Simulation summary

hexagonal W<sub>2</sub>SeTe<sub>3</sub> (P-6m2) (P3m1 atomic arrangement with 0% mixed pairs) was studied in PBE (remark: doubtful: the gap is so narrow that the bands may be inverted), where its average electron effective mass equals 0.46 mₑ.
CaBi2SnO6 (R-3) (-1.5% biaxial strain in the (0001) plane) was studied in HSE06, where its calculated lowest direct bandgap equals 3.821 eV.
Ga2AlN3 (P3m1) (+0.8% uniaxial strain along [0001]) was studied in LDA, where its volume per atom equals 10.9 Å3/atom.
orthorhombic BaSrZr<sub>2</sub>O<sub>6</sub> (Cmmm) was studied in SCAN (remark: doubtful: it includes the strain energy of another functional's geometry), where its total-energy difference E − E_Pmm2 equals -3.25 meV/atom.
Within PBEsol, GeSi7 (R3) is found to have a DOS within ~0.2 eV of E<sub>F</sub> of 0.104 states/eV per atom.
monoclinic TaRuS<sub>4</sub> (P2<sub>1</sub>/c) (at 5 GPa) was studied in CHGNet 0.3.0 (machine-learned potential), where its volume per atom equals 16.3 Å3/atom.
Within PBEsol, rhombohedral La<sub>2</sub>YAlO<sub>6</sub> (R-3) is found to have a volume per atom of 12.9 Å3/atom.
rhombohedral HgZnSSe (R3m) (at 2 GPa) was studied in optB88-vdW (remark: without LO-TO splitting), where its maximum zone-center phonon frequency (no LO-TO splitting) equals 296 cm^-1.
Within SevenNet-0 (machine-learned potential), tetragonal ScInN<sub>2</sub> (P4/mmm) (at 3 GPa) is found to have a volume per atom of 12.1 Å3/atom.
PtNi7 (C2/m) was studied in EAM (force field), where its volume per atom equals 11.1 Å3/atom.
trigonal MgCd<sub>2</sub>ZnO<sub>4</sub> (P3m1) was studied in PBE, where its calculated lowest direct bandgap equals 0.236 eV.
Within PBEsol, a nanosheet of magnesium iodide (MgI<sub>2</sub>) (ε<sub>yy</sub> = +1.6%, other strain components zero, y in-plane and ⊥ shortest lattice vector) is found to have a CBM depth below vacuum of 2.84 eV.
Zn2NCl (P3m1) (+2% biaxial strain in the (0001) plane) was studied in PBE+D3(BJ), where its lattice strain perpendicular to the (0001) planes equals -1.005 %.
Within PBEsol, orthorhombic In<sub>2</sub>AlN<sub>3</sub> (Imm2) (-3.6% axial strain along [001] at fixed cross-section) is found to have a calculated lowest direct bandgap of 0.709 eV.
Within MACE-MPA-0 (machine-learned potential), δ′-niobium nitride (P6<sub>3</sub>/mmc) (+3% axial strain along [0001] at fixed cross-section) is found to have an energy relative to the unstrained structure of 17.99 meV/atom and a stress along the uniaxial loading direction (positive for tension) of 17.33 GPa.
Within GFN1-xTB (tight binding), rutile titanium dioxide (P4<sub>2</sub>/mnm) ((001)-plane biaxial strain: -3%, cell clamped out of plane) is found to have a calculated energy band gap of 1.43 eV. Experimentally, unstrained TiO2 (rutile, P42/mnm) has a band gap of 3.0 eV.
InGaN2 (R3m) (-2.4% biaxial strain in the (0001) plane) was studied in PBE, where its lattice strain perpendicular to the (0001) planes equals 1.251 %.
Within SevenNet-0 (machine-learned potential), cubic AgSe (F-43m) is found to have a C11 of 45.31 GPa, a C12 of 49.79 GPa and a C44 of -4.24 GPa.
hexagonal TaW<sub>3</sub>S<sub>8</sub> (P-6m2) was studied in GFN1-xTB (tight binding), where its volume per atom equals 17.0 Å3/atom.
rhombohedral HfZr<sub>2</sub>NbO<sub>8</sub> (R-3m) (at 5 GPa) was studied in r2SCAN+rVV10, where its volume per atom equals 10.5 Å3/atom.
rhombohedral scandium aluminate (ScAlO<sub>3</sub>) (R3m) was studied in PBEsol (remark: doubtful: it includes the strain energy of another functional's geometry), where its enthalpy of formation equals -3.30 eV atom⁻¹.
trigonal Cd<sub>5</sub>HgZn<sub>2</sub>Se<sub>8</sub> (P3m1) was studied in SevenNet-l3i5+D3(BJ) (machine-learned potential), where its enthalpy of formation equals -0.51 eV atom⁻¹.
monoclinic Ti<sub>4</sub>Ta<sub>3</sub>VC<sub>8</sub> (C2/m) was studied in PET-OMAD-S (machine-learned potential), where its K<sub>0</sub> equals 266 GPa.
Within PET-OMAD-S (machine-learned potential), orthorhombic Co<sub>3</sub>NiSi<sub>8</sub> (Cmmm) (at 5 GPa) is found to have a volume per atom of 12.2 Å3/atom.
alpha-CsSnI3 (Pm-3m) was studied in GW (G0W0@PBE), where its calculated lowest direct bandgap equals 0.818 eV.
Within PBEsol, hexagonal HfTa<sub>3</sub>N<sub>4</sub> (P-6m2) is found to have an enthalpy of formation of -1.44 eV atom⁻¹.
Within PBE, monoclinic Ge<sub>2</sub>Si (C2/m) (at 4 GPa) is found to have a volume per atom of 21.6 Å3/atom.
Within PBE, Zr2CoAuSn2 (R3m) (remark: doubtful: it includes the strain energy of another functional's geometry) is found to have an enthalpy of formation of -0.54 eV atom⁻¹.
Ni4GeSi3 (R3) (-2.4% biaxial strain in the (0001) plane) was studied in PET-OMat-S (machine-learned potential), where its energy relative to the unstrained structure equals 7.956 meV/atom and its mean in-plane normal stress in the tension-positive convention equals -4.522 GPa.
Within PET-OMAD-S (machine-learned potential), tetragonal RhCuAl<sub>2</sub> (P4/mmm) (biaxial ε<sub>∥</sub> = +1%, (001) plane) is found to have a volume per atom of 13.1 Å3/atom.
Within PBE, tetragonal NaLiB<sub>2</sub>O<sub>4</sub> (I-4) (-3.6% uniaxial deformation along [110]) (remark: doubtful) is found to have a directionally averaged hole effective mass (harmonic mean) of 4.088 mₑ.
trigonal HfZrTiN<sub>3</sub> (P3m1) (biaxial ε<sub>∥</sub> = +1.6%, (0001) plane) was studied in LDA, where its volume per atom equals 10.9 Å3/atom.